Calculated properties

- monoclinic Li2In(HPO4)(PO4) [P2_1]: r²SCAN bulk modulus B_0 93 GPa
- orthorhombic Pd2Se3 [Pmmn]: r²SCAN crystal density 6.00 g/cm³, decomposition energy (negative if stable) 10 meV per atom, crystal binding energy relative to isolated atoms 3.50 eV/atom
- orthorhombic ZnAsP [I2_12_12_1]: r2SCANh V/N 19.9 Å³ per atom
- (0001) hexagonal ZnTi6N4 surface [P6_3/mmc]: r²SCAN E_surf 1.44 J m⁻²